Relaxed structures from a DFT study of Si on C's site at the Si core of the 90° Shockley partial in SiC (F-43m)

They can include metastable forms and reference structures, such as a clean host or a free molecule. Learned potentials proposed many of the starting structures, and made any amorphous part.

The host after the guest has left (288 C and 288 Si atoms), relaxed in r2SCAN:
576
Lattice="15.0888 -15.1411 0.0158 16.9147 15.1411 -0.0209 0 0 12.3218" pbc="T T T"
C 8.439 -7.882 0.01
C 13.822 -7.88 0.008
C 19.142 -7.884 0.008
Si 15.609 -7.257 0.009
Si 20.909 -7.263 0.008
Si 10.232 -7.226 0.007
C 15.642 -5.365 0.017
C 20.927 -5.388 0.015
C 10.251 -5.302 0.004
Si 22.698 -4.789 0.03
Si 12.073 -4.698 0.023
Si 17.431 -4.74 0.014
C 17.536 -2.851 0.017
C 22.752 -2.903 0.031
C 27.843 -2.915 0.006
C 12.156 -2.8 0.049
Si 14.008 -2.193 0.037
Si 19.335 -2.226 0.004
Si 16.073 0.322 0.022
C 16.274 2.209 0.017
C 27.272 2.16 0
C 11.049 2.322 0.029
Si 18.079 2.838 0.006
Si 12.81 2.886 0.029
C 18.152 4.728 0.008
C 23.55 4.68 0.026
C 12.86 4.756 0.023
Si 19.949 5.348 0.007
Si 25.352 5.331 -0.001
Si 9.346 5.388 0
Si 14.625 5.372 0.015
C 9.34 7.242 0.006
C 19.961 7.246 0
C 14.63 7.251 0.013
Si 11.103 7.853 0.028
Si 16.394 7.882 0.002
Si 21.75 7.879 0.001
C 16.353 9.769 -0.007
C 21.719 9.779 -0.015
Si 12.824 10.356 0.008
Si 18.115 10.4 -0.016
C 14.25 -0.309 0.056
Si 23.547 2.754 0.065
C 11.079 9.716 0.053
Si 24.522 -2.323 0.173
Si 10.834 0.485 0.235
C 25.058 -0.498 0.605
Si 8.646 0.497 1.204
C 26.592 -0.491 1.312
C 13.056 -12.933 1.537
Si 14.82 -12.297 1.537
C 14.742 -10.407 1.541
C 20.045 -10.401 1.532
Si 11.131 -9.798 1.547
Si 16.511 -9.777 1.541
C 11.126 -7.877 1.545
C 16.493 -7.889 1.547
C 21.778 -7.893 1.546
Si 18.265 -7.26 1.548
Si 7.539 -7.237 1.55
Si 12.927 -7.248 1.55
C 7.53 -5.308 1.537
Si 9.334 -4.627 1.524
C 3.777 -2.848 1.525
C 9.329 -2.653 1.494
Si 5.542 -2.194 1.513
C 22.172 -0.385 1.496
C 5.233 -0.31 1.484
C 16.936 -0.322 1.543
Si 3.444 0.32 1.502
Si 18.762 0.306 1.51
Si 30.175 0.313 1.5
C 3.273 2.213 1.51
C 18.962 2.195 1.538
C 8.464 2.342 1.462
Si 26.272 2.729 1.548
Si 20.797 2.799 1.538
Si 5.013 2.86 1.501
C 20.846 4.703 1.544
C 26.245 4.669 1.534
Si 6.705 5.388 1.515
Si 17.273 5.362 1.548
C 22.661 7.243 1.544
C 17.283 7.252 1.543
Si 19.061 7.878 1.538
C 19.021 9.77 1.527
Si 15.458 10.395 1.534
Si 20.795 10.403 1.521
C 15.365 12.28 1.517
Si 17.102 12.927 1.509
C 16.889 14.82 1.499
Si 23.546 -7.295 1.559
C 18.292 -5.377 1.553
C 23.541 -5.446 1.567
C 12.959 -5.346 1.559
Si 20.066 -4.76 1.555
Si 25.289 -4.836 1.631
Si 14.767 -4.729 1.558
C 20.148 -2.874 1.551
C 14.872 -2.837 1.568
Si 21.923 -2.275 1.561
Si 26.964 -2.327 1.554
Si 16.692 -2.208 1.555
Si 11.281 -2.123 1.59
Si 13.455 0.338 1.625
C 13.644 2.225 1.572
Si 15.425 2.848 1.559
Si 10.208 2.96 1.553
C 15.495 4.735 1.555
C 10.225 4.806 1.555
Si 22.653 5.323 1.565
Si 11.994 5.388 1.562
C 11.989 7.249 1.566
Si 13.747 7.876 1.554
C 13.71 9.752 1.551
C 25.261 -2.992 1.718
C 11.658 -0.267 1.721
C 24.386 2.107 1.656
Si 23.921 0.232 1.871
C 7.887 -0.245 2.817
Si 8.304 -2.099 3.004
C 29.28 -0.334 3.001
Si 6.097 0.345 2.981
Si 21.342 0.266 3.025
Si 27.403 0.267 2.959
C 5.902 2.233 3.03
Si 7.613 2.926 3.016
Si 14.463 12.919 3.05
C 15.725 -12.93 3.073
Si 17.479 -12.297 3.07
C 12.052 -10.417 3.082
C 17.403 -10.412 3.077
Si 13.837 -9.781 3.081
Si 19.161 -9.779 3.075
C 8.438 -7.883 3.09
C 13.822 -7.884 3.086
C 19.137 -7.902 3.085
Si 15.608 -7.258 3.087
Si 20.898 -7.282 3.087
Si 10.229 -7.219 3.08
C 15.643 -5.367 3.094
C 20.903 -5.423 3.094
C 10.244 -5.283 3.068
Si 22.668 -4.848 3.1
Si 6.593 -4.7 3.076
Si 12.073 -4.695 3.097
Si 17.43 -4.74 3.093
C 22.674 -3.022 3.097
C 17.533 -2.851 3.095
C 27.846 -2.9 3.102
C 6.515 -2.805 3.058
C 12.156 -2.8 3.119
Si 2.855 -2.211 3.067
Si 14.02 -2.188 3.112
Si 19.324 -2.227 3.088
C 2.631 -0.32 3.054
C 14.309 -0.307 3.138
C 19.548 -0.339 3.067
Si 0.83 0.318 3.052
Si 16.112 0.323 3.102
C 16.291 2.211 3.094
C 21.661 2.154 3.101
C 27.247 2.166 3.06
C 11.065 2.337 3.108
Si 18.09 2.836 3.084
Si 29.036 2.822 3.052
Si 12.827 2.895 3.109
C 18.158 4.729 3.085
C 23.547 4.68 3.127
C 7.589 4.787 3.052
C 12.867 4.766 3.104
Si 19.953 5.347 3.085
Si 25.352 5.329 3.082
Si 9.347 5.407 3.088
Si 14.632 5.378 3.096
C 19.964 7.246 3.078
C 9.338 7.258 3.092
C 14.634 7.255 3.093
Si 11.108 7.853 3.112
Si 16.397 7.885 3.084
Si 21.753 7.88 3.079
C 11.089 9.704 3.135
C 16.355 9.771 3.075
C 21.722 9.782 3.063
Si 12.825 10.362 3.097
Si 18.116 10.401 3.067
C 18.016 12.29 3.051
Si 23.535 2.756 3.186
Si 24.355 -2.348 3.271
Si 10.895 0.492 3.321
C 23.844 -0.514 3.735
Si 8.696 0.493 4.324
C 22.305 -0.504 4.411
C 26.733 -0.378 4.543
C 13.044 -12.936 4.612
Si 14.817 -12.301 4.612
C 14.739 -10.41 4.62
C 20.051 -10.4 4.609
Si 11.149 -9.774 4.623
Si 16.51 -9.78 4.618
C 11.136 -7.863 4.618
C 16.49 -7.891 4.626
C 21.781 -7.887 4.628
Si 18.262 -7.263 4.624
Si 23.547 -7.282 4.648
Si 7.54 -7.234 4.631
Si 12.933 -7.243 4.626
C 18.286 -5.382 4.632
C 7.536 -5.304 4.618
C 12.966 -5.347 4.63
Si 20.06 -4.771 4.632
Si 14.771 -4.728 4.635
Si 9.343 -4.628 4.602
C 20.134 -2.897 4.632
C 3.794 -2.841 4.608
C 14.881 -2.838 4.644
C 9.348 -2.657 4.572
Si 21.905 -2.331 4.619
Si 26.958 -2.27 4.631
Si 5.564 -2.186 4.597
Si 16.697 -2.205 4.637
C 5.299 -0.298 4.557
C 16.945 -0.319 4.64
Si 3.492 0.325 4.579
Si 18.747 0.312 4.616
Si 30.157 0.311 4.558
C 3.288 2.215 4.588
C 13.664 2.23 4.649
C 18.954 2.202 4.628
C 8.482 2.339 4.552
Si 20.779 2.816 4.627
Si 26.342 2.809 4.633
Si 5.027 2.859 4.577
Si 15.441 2.852 4.638
Si 10.224 2.971 4.633
C 15.503 4.74 4.635
C 20.841 4.716 4.63
C 26.28 4.714 4.617
C 10.231 4.815 4.634
Si 22.648 5.337 4.648
Si 6.71 5.391 4.596
Si 12.001 5.395 4.644
Si 17.281 5.365 4.627
C 17.289 7.256 4.623
C 22.661 7.253 4.625
Si 13.752 7.878 4.635
Si 19.067 7.881 4.619
C 13.716 9.75 4.631
C 19.028 9.775 4.608
Si 15.461 10.4 4.615
Si 20.804 10.408 4.603
C 15.368 12.289 4.596
Si 17.108 12.931 4.589
C 16.894 14.823 4.564
C 23.543 -5.427 4.653
Si 25.299 -4.823 4.69
C 25.276 -2.972 4.744
Si 11.302 -2.125 4.663
Si 13.505 0.339 4.697
C 24.56 2.143 4.741
C 11.993 7.254 4.65
C 11.721 -0.27 4.784
Si 24.989 0.26 4.954
C 7.927 -0.265 5.94
C 15.726 -12.928 6.148
Si 17.48 -12.295 6.143
Si 19.162 -9.762 6.145
C 10.258 -5.303 6.138
C 6.533 -2.798 6.144
Si 8.331 -2.122 6.092
C 2.666 -0.311 6.132
C 19.636 -0.341 6.116
C 29.363 -0.336 6.113
Si 0.838 0.321 6.129
Si 21.514 0.257 6.057
Si 27.569 0.266 6.075
Si 6.14 0.36 6.086
C 5.905 2.245 6.116
C 21.693 2.155 6.144
Si 29.048 2.834 6.144
Si 7.615 2.929 6.096
C 7.592 4.788 6.133
C 21.73 9.79 6.147
Si 18.125 10.41 6.148
C 18.031 12.301 6.134
Si 14.469 12.911 6.137
C 12.056 -10.409 6.164
C 17.405 -10.406 6.153
Si 13.84 -9.776 6.163
C 8.441 -7.879 6.172
C 13.822 -7.88 6.167
C 19.143 -7.883 6.16
Si 15.608 -7.255 6.168
Si 20.909 -7.26 6.166
Si 10.234 -7.226 6.156
C 15.641 -5.363 6.177
C 20.926 -5.385 6.175
Si 22.698 -4.787 6.192
Si 6.601 -4.693 6.159
Si 12.082 -4.705 6.17
Si 17.43 -4.738 6.174
C 22.75 -2.901 6.192
C 27.844 -2.912 6.168
C 12.185 -2.816 6.18
C 17.536 -2.847 6.178
Si 2.878 -2.201 6.15
Si 14.035 -2.19 6.186
Si 19.335 -2.224 6.165
C 14.339 -0.31 6.215
Si 16.119 0.324 6.184
C 16.293 2.214 6.18
C 27.272 2.161 6.16
C 11.096 2.366 6.177
Si 18.09 2.843 6.169
Si 23.547 2.756 6.227
Si 12.847 2.911 6.184
C 18.16 4.734 6.17
C 23.551 4.682 6.188
C 12.879 4.776 6.183
Si 25.353 5.333 6.161
Si 9.35 5.405 6.168
Si 14.64 5.385 6.176
Si 19.954 5.354 6.169
C 9.341 7.254 6.173
C 14.64 7.262 6.174
C 19.967 7.253 6.162
Si 11.106 7.861 6.192
Si 16.403 7.891 6.164
Si 21.756 7.887 6.162
C 11.081 9.722 6.216
C 16.362 9.778 6.156
Si 12.826 10.361 6.17
Si 24.521 -2.322 6.335
Si 10.976 0.515 6.342
C 25.056 -0.498 6.766
Si 8.85 0.51 7.35
C 26.591 -0.49 7.472
C 9.411 -2.73 7.612
C 8.467 2.321 7.63
Si 4.999 2.897 7.647
C 16.901 14.823 7.645
C 13.06 -12.931 7.694
Si 14.825 -12.295 7.693
C 14.743 -10.405 7.7
C 20.041 -10.374 7.678
Si 11.132 -9.796 7.705
Si 16.514 -9.776 7.697
C 11.126 -7.875 7.702
C 16.493 -7.888 7.706
C 21.778 -7.883 7.704
Si 18.265 -7.26 7.704
Si 23.546 -7.289 7.723
Si 7.543 -7.229 7.714
Si 12.927 -7.247 7.71
C 18.291 -5.376 7.712
C 23.541 -5.442 7.73
C 7.547 -5.296 7.699
C 12.959 -5.345 7.718
Si 20.065 -4.758 7.715
Si 9.363 -4.653 7.668
Si 14.767 -4.728 7.72
C 20.147 -2.872 7.713
C 3.829 -2.813 7.696
C 14.873 -2.835 7.733
Si 21.922 -2.274 7.723
Si 26.963 -2.326 7.715
Si 16.695 -2.205 7.72
Si 5.617 -2.142 7.697
Si 11.338 -2.145 7.711
C 22.171 -0.383 7.659
C 5.377 -0.255 7.69
C 16.949 -0.32 7.719
Si 3.511 0.34 7.674
Si 18.768 0.308 7.679
Si 30.181 0.315 7.653
C 3.276 2.223 7.666
C 13.659 2.225 7.728
C 18.967 2.197 7.703
Si 26.272 2.73 7.708
Si 20.799 2.803 7.702
Si 15.435 2.853 7.721
Si 10.214 2.955 7.706
C 15.502 4.74 7.716
C 20.849 4.708 7.707
C 26.246 4.67 7.695
C 10.228 4.803 7.715
Si 22.656 5.328 7.727
Si 6.704 5.401 7.668
Si 11.996 5.387 7.72
Si 17.28 5.369 7.71
C 11.991 7.249 7.728
C 17.292 7.26 7.705
C 22.667 7.252 7.706
Si 13.749 7.877 7.715
Si 19.072 7.891 7.7
C 13.713 9.754 7.712
C 19.04 9.788 7.69
Si 15.461 10.398 7.696
Si 20.821 10.431 7.686
C 15.37 12.284 7.677
Si 17.109 12.931 7.669
Si 25.29 -4.834 7.793
C 11.778 -0.294 7.806
Si 13.521 0.333 7.757
C 24.387 2.108 7.818
C 25.261 -2.991 7.88
Si 23.92 0.232 8.033
C 9.105 -0.279 9.059
Si 27.404 0.268 9.116
C 15.722 -12.927 9.23
Si 17.474 -12.291 9.229
C 12.052 -10.414 9.243
C 17.401 -10.407 9.236
Si 13.837 -9.779 9.242
Si 19.157 -9.768 9.232
C 13.821 -7.881 9.249
C 19.135 -7.895 9.244
Si 15.608 -7.257 9.249
Si 20.897 -7.277 9.246
Si 10.233 -7.224 9.243
C 10.25 -5.296 9.234
Si 6.648 -4.639 9.242
C 6.642 -2.672 9.23
Si 2.864 -2.2 9.223
Si 8.597 -2.103 9.181
C 2.629 -0.309 9.195
C 19.548 -0.339 9.236
C 29.281 -0.333 9.155
Si 0.828 0.322 9.2
Si 21.342 0.266 9.191
C 11.022 2.24 9.245
C 27.248 2.167 9.219
C 5.829 2.353 9.202
Si 18.089 2.838 9.248
Si 29.037 2.824 9.211
Si 7.585 2.953 9.169
C 18.161 4.733 9.248
C 7.585 4.805 9.205
Si 25.353 5.33 9.243
Si 9.347 5.401 9.248
Si 19.958 5.356 9.246
C 19.976 7.262 9.24
Si 16.395 7.882 9.244
Si 21.77 7.903 9.241
C 16.357 9.77 9.235
C 21.759 9.826 9.227
Si 18.121 10.405 9.227
C 18.022 12.295 9.21
Si 14.462 12.918 9.208
C 8.441 -7.882 9.251
C 15.641 -5.366 9.258
C 20.903 -5.42 9.254
Si 22.667 -4.846 9.262
Si 12.073 -4.697 9.261
Si 17.429 -4.741 9.256
C 22.674 -3.02 9.258
C 17.53 -2.852 9.261
C 27.846 -2.901 9.261
C 12.155 -2.797 9.286
Si 14.016 -2.187 9.279
Si 19.323 -2.228 9.253
C 14.292 -0.305 9.318
Si 16.104 0.322 9.276
Si 10.869 0.35 9.298
Si 6.021 0.502 9.312
C 16.287 2.211 9.261
C 21.662 2.155 9.264
Si 23.536 2.757 9.347
Si 12.794 2.857 9.26
C 12.85 4.738 9.26
C 23.548 4.681 9.288
Si 14.621 5.364 9.255
C 14.629 7.245 9.253
C 9.34 7.254 9.254
Si 11.108 7.849 9.273
C 11.089 9.702 9.296
Si 12.824 10.36 9.258
Si 24.355 -2.347 9.433
C 23.845 -0.514 9.897
Si 8.096 0.521 10.384
C 22.307 -0.504 10.574
C 26.736 -0.378 10.703
Si 30.152 0.311 10.713
C 8.438 2.324 10.703
Si 17.101 12.929 10.744
C 16.882 14.823 10.713
C 13.042 -12.935 10.771
Si 14.814 -12.3 10.773
C 14.738 -10.409 10.781
C 20.035 -10.371 10.783
Si 11.15 -9.774 10.787
Si 16.51 -9.779 10.78
C 11.135 -7.861 10.786
C 16.49 -7.891 10.788
C 21.779 -7.882 10.787
Si 18.262 -7.265 10.788
Si 23.547 -7.283 10.808
Si 7.54 -7.234 10.791
Si 12.931 -7.24 10.791
C 18.287 -5.384 10.795
C 23.543 -5.429 10.814
C 7.541 -5.304 10.783
C 12.96 -5.34 10.801
Si 20.06 -4.773 10.794
Si 9.352 -4.656 10.786
Si 14.768 -4.727 10.801
C 20.134 -2.898 10.794
C 3.795 -2.838 10.762
C 14.87 -2.837 10.815
C 9.385 -2.731 10.787
Si 21.905 -2.331 10.781
Si 26.958 -2.271 10.791
Si 5.561 -2.151 10.752
Si 16.689 -2.208 10.804
Si 11.274 -2.146 10.843
C 5.147 -0.289 10.758
C 16.928 -0.322 10.812
Si 3.407 0.329 10.759
Si 18.738 0.311 10.782
C 3.257 2.223 10.758
C 13.629 2.222 10.81
C 18.949 2.201 10.791
Si 15.419 2.845 10.798
Si 20.777 2.816 10.789
Si 26.343 2.809 10.793
Si 4.983 2.903 10.757
Si 10.192 2.896 10.78
C 15.491 4.732 10.795
C 20.84 4.716 10.791
C 26.281 4.714 10.778
C 10.218 4.764 10.786
Si 22.648 5.338 10.808
Si 6.702 5.399 10.756
Si 11.984 5.369 10.802
Si 17.273 5.361 10.788
C 11.986 7.235 10.809
C 17.286 7.252 10.784
C 22.662 7.255 10.786
Si 13.745 7.866 10.794
Si 19.066 7.881 10.779
C 13.712 9.741 10.791
C 19.029 9.775 10.767
Si 15.457 10.395 10.774
Si 20.807 10.416 10.763
C 15.362 12.285 10.754
Si 25.299 -4.825 10.851
C 25.276 -2.973 10.904
C 11.536 -0.263 10.925
Si 13.411 0.343 10.853
C 24.562 2.142 10.901
Si 24.991 0.26 11.114
C 7.788 -0.27 12.061
Si 8.288 -2.115 12.241
Si 21.514 0.256 12.217
Si 27.57 0.265 12.236
C 15.712 -12.929 12.314
Si 17.466 -12.292 12.314
C 12.056 -10.41 12.326
C 17.4 -10.405 12.321
Si 13.839 -9.776 12.325
Si 19.157 -9.761 12.323
Si 6.588 -4.703 12.318
C 6.503 -2.812 12.299
Si 2.849 -2.208 12.302
C 2.585 -0.319 12.298
C 19.634 -0.343 12.276
C 29.363 -0.337 12.274
Si 0.798 0.317 12.294
Si 6.011 0.34 12.257
C 5.88 2.239 12.273
C 21.692 2.154 12.304
Si 29.047 2.833 12.307
Si 7.593 2.933 12.257
C 7.581 4.788 12.29
C 18.011 12.289 12.288
Si 14.468 12.908 12.296
